At the ωB97M(2) with measured sublimation enthalpies and rev-vdW-DF2's formation energy of the solid level, the reaction 2 NiCp(NO)(g) + 3 Al(CH3)3(g) + 21/2 H2(g) → Ni2Al3(s) + 2 CpH(g) + 9 CH4(g) + 2 NH3(g) + 2 H2O(g) (remark: the same calculation in ωB97M-V missed its lab check) shows a heat of reaction at 298 K (ΔH) of -13.63 eV. According to DFT (r2SCAN), a vacancy–O defect pair (V_C–O_C) in 4H-silicon carbide (first defect on the hexagonal (h) and second on the cubic (k) C site, net magnetic moment 1 μB when the charge is +1 and 0 μB when it is 0) (remark: from an extrapolated curve; such barriers missed their lab check, and real ones can be far lower) has a classical electron capture barrier at charge +1 from the configuration coordinate diagram of 0.33 eV and a classical hole capture barrier at charge 0 from the configuration coordinate diagram of 0.72 eV. At the rev-vdW-DF2 level, Al(CH3CH(CH2)CH3)3 adsorbed on Al-terminated θ-CuAl2(001) precovered with 2.7 (Cp) per nm² (A = 1.83 nm²) shows an Al–C bond distance in the adsorbate of 2.01 Å and a longest C–C bond in the adsorbed species of 1.54 Å. At the HSE06 on r²SCAN geometries level, a Ga atom (bonded to 4 O at 1.81 to 1.95 Å) (the lower in coupling of 2 such) in a-Ga-Zn-O (cation ratio Ga:Zn = 1:1) (no defects, quench #5) (remark: such values missed their lab check; a learned potential made the glass) shows a gallium-71 quadrupolar coupling C_Q of -18.6 MHz. According to hybrid DFT (HSE06), a F–As defect pair (F_N–As_N) in hexagonal gallium(III) nitride (M_tot = 1 μ_B at q = +1, M_tot = 0 μ_B at q = 0) (remark: one charge is never the lowest (negative U)) has a (0/+1) level relative to the valence band maximum of 1.96 eV and a (0/+1) level's depth below the conduction band minimum of 1.25 eV. At the transition-state theory on r²SCAN+rVV10 level, the reaction Zr-O + NH3 → Zr-NH2 + H-O of one molecule with one Zr-O bond in ZrSiO₄ in the amorphous state (single typical site: bond length 1.99 Å, Zr under attack with 6 O neighbors, departing O with 3 Zr neighbors and angles to the bond of 107° and 119°) (remark: not checked against measurements; a learned potential made the glass; other bonds change too; the search is unsure in glasses with a metal; the attacked bond doesn't fully break; no tunnelling or back reaction) shows a common logarithm of the rate constant in s⁻¹ at T = 400 °C, given a molecule neighboring the bond of 0.6, a log10(r/s⁻¹) for the per-bond rate r at 400 °C and an equilibrium gas pressure of 1 bar of -9.7, a common logarithm of the rate constant in s⁻¹ at T = 900 °C, given a molecule neighboring the bond of 5.8 and a log10(r/s⁻¹) for the per-bond rate r at 900 °C and an equilibrium gas pressure of 1 bar of -3.6. According to DFT (r2SCAN), a S–Cu defect pair (S_As–Cu_Ga) in zinc-blende gallium(III) arsenide (F-43m, #216) (charge state -1) (remark: such values missed their lab check, which had only other elements; one k-point can split like atoms by about 0.3 eV) has an initial-state EB(defective) − EB(pristine) for Ga 2p, averaged over 3 atoms 3.0 Å from the defect center of 0.22 eV and an initial-state EB(defective) − EB(pristine) for Ga 2p, averaged over 6 atoms 4.2 Å from the defect center of -0.38 eV. According to DFT (r2SCAN), a freestanding 3.16 nm (010) film of hafnium disilicide (Cmcm, #63) (21-atomic-layer slab, both surfaces Si-terminated, unrelaxed spacing of 2.10 Å to the subsurface Hf layer, T = 300 K, transport along [100]) (remark: not checked against measurements) has a ballistic-limit G/W of 14.6 G₀/nm, a ballistic conductance per unit cross-sectional area of 0.359 ×10¹⁵ S/m², a ballistic G/A as a fraction of the bulk value of 0.982 and a CRTA conductivity divided by the bulk value at identical τ of 0.852. According to DD-r²SCAN, Hf on Ga's site next to a vacancy of O in beta-Ga2O3 (C2/m) (on the Ga site with 6 O neighbours at a mean 2.00 Å and the O site with 4 Ga neighbours at a mean 2.01 Å, net spin 1 μB at charge +2 and 0 μB at charge +1, in a metastable form at charge +2 and +1) (remark: one charge is never the lowest (negative U); the pair isn't bound at some charges; the host also self-traps holes; such barriers missed their lab check, and real ones can be far lower) has a classical hole capture barrier at charge +1 from the configuration coordinate diagram of 0.76 eV and a ΔEb for h⁺ capture (Marcus), initial charge state +1 of 0.61 eV. At the r²SCAN with a full core hole level, an O atom (neighbours Ga at 1.79 Å (which has 4 O), Ga at 1.87 Å (4 O), Ga at 2.08 Å (5 O)) in a-In-Ga-O (cation ratio In:Ga = 1:2) (quenched, defect-free, sample ID 4, 1 eV broadening applied, energy calibrant: measured ZnO peak) (remark: not checked against measurements; a learned potential made the glass) shows a maximum cross-section σ_max of the 1st of 4 O K-edge absorption peaks of 0.96 Mb, a σ_peak (O K-edge, 2nd of 4 peaks) of 0.94 Mb, an O K-edge XANES peak cross-section (peak 3 of 4) of 0.46 Mb and a cross section at the 4th of 4 maxima in the O K-edge XANES of 0.40 Mb. At the PBEsol ΔSCF on HSE06 geometries level, an O atom (bonded to 1 H at 0.98 Å, 1 Ga at 1.92 Å and 2 In at 2.23 to 2.47 Å; bonded to the added H; 5.8 Å into the amorphous InGaZnO4 from the interface) at C on O's site with added H (charge +7; 4.6 Å into the amorphous InGaZnO4 from the interface) in a stack of non-crystalline Al2O3 layer over a non-crystalline InGaZnO4 underlayer (remark: atoms' shifts narrowly missed their lab check; one small model of the interface; includes a wider rearrangement of the stack; an unsure alignment; atoms move off their sites) shows an O 1s BE shift vs. the same atom without the defect of 2.55 eV, an initial-state O 1s binding energy shift relative to the same atom in the defect-free structure of 1.78 eV and a contribution of final-state screening to the oxygen 1s XPS shift compared with the same atom without the defect of 0.77 eV. At the DD-RSH-CAM level, K on the Zn site in ordered Mg₀.₅Zn₀.₅O (Pmc2₁, No. 26) (ordered alloy) (remark: the host's gap may be too wide; this method missed its lab check) shows a (0/+1) level relative to the valence band maximum of 2.01 eV, a (0/+1) level's depth below the conduction band minimum of 3.72 eV, a (-1/0) level relative to the valence band maximum of 2.53 eV and a (-1/0) level's depth below the conduction band minimum of 3.20 eV. At the hybrid DFT (HSE06) level, O vacancy with added Cl near the amorphous Al2O3/amorphous SiO2 interface (0.6 Å from interface 1 on the amorphous Al2O3 side) (remark: one site in one model; a lower structure may be missing; not checked against measurements) shows an energy released on binding a free Cl atom, with the Fermi level at the valence-band maximum of amorphous Al2O3 of 0.87 eV. At the PBEsol on HSE06 geometries level, a Na–Al defect pair (Na_i–Al_Si) in α-quartz silicon dioxide (charge +1, spin 1/2, about C1 symmetry, nucleus: O with 1 Si at 1.68 Å and 1 Al at 1.81 Å, with the most spin) (remark: HSE06, which gave the structure, may spread the hole too far) shows a ¹⁷O isotropic hyperfine coupling constant of -18.4 MHz, an anisotropic ¹⁷O hyperfine coupling constant b (A∥ = a + 2b) of -67.5 MHz, a quadrupolar coupling constant χ of oxygen-17 of -5.58 MHz and a ∫(ρ↑ − ρ↓) dV over the atom's Voronoi cell of 0.442 electrons. At the r²SCAN on HSE06 geometries level, Ti replacing Hf (Ti_Hf) in o-hafnia (Pca2_1, #29) (charge -1, spin 1/2, about C1 symmetry, nucleus: Hf with 7 O at 2.05 to 2.27 Å, 3.54 Å from the atom with the most spin) (remark: hardly checked against measurements for such a metal; the electron may be partly the host's own; the isotropic part lacks core polarization) shows an A_iso(¹⁷⁷Hf) of 5.18 MHz and an axial part (A∥ − A_iso)/2 of the ¹⁷⁷Hf hyperfine tensor of 0.20 MHz. According to optB86b-vdW on r²SCAN geometries, Bi at an interstitial site (Bi_i) in N6 Ta5 (P6_3/mcm, #193) (remark: not checked against measurements; it pushes an atom of Ta off its site) has a heat of solution of Bi from bulk bismuth of 7.55 eV.